AgCu6 [Immm, orthorhombic] | r2SCAN+SOC | DOS within ~0.2 eV of EF: 0.267 states/eV per atom
Ba2NiCu [R3m, rhombohedral] | DFT-PBEsol | DOS within ~0.2 eV of EF: 1.008 states/eV per atom | Fermi velocity averaged over the Fermi surface: 2.682 10⁵ m/s | Hill-averaged shear modulus GH: 7.29 GPa | polycrystalline Young's modulus (Hill): 19.34 GPa | elastic stiffness c11: 45.32 GPa | elastic stiffness c12: 17.38 GPa
YbCdSn [P-62m], (10-10) surface, 12.9 Å film | DFT-r2SCAN (remark: doubtful) | DOS within ~0.2 eV of EF: 3.079 states/eV per atom
SrIr2In2(100) surface [P4/nmm, tetragonal], 9.0 Å thick | r2SCAN+rVV10 | DOS within ~0.2 eV of EF: 0.603 states/eV per atom
Pt8PdAl2(100) surface [C2/m, monoclinic], 13.3 Å thick | WC | DOS within ~0.2 eV of EF: 0.771 states/eV per atom
MgZr2Au3, (101) thin film, ~12 Å slab cut parallel to {301} of the tetragonal parent structure, with Ag occupying the outermost Au sites | optPBE-vdW | DOS within ~0.2 eV of EF: 0.773 states/eV per atom
Ag3Al5(010) surface [Cm, monoclinic], 4.4 Å thick | DFT (LDA) | DOS within ~0.2 eV of EF: 0.350 states/eV per atom
La4AgIn [P4/mmm, tetragonal] | optB86b-vdW | DOS within ~0.2 eV of EF: 1.289 states/eV per atom